DFT results

Q: What does HISS give for the (11-20) surface of RbY2TlS4 [P-6m2] (8.0 Å film)?
A: The calculated bandgap is 3.47 eV.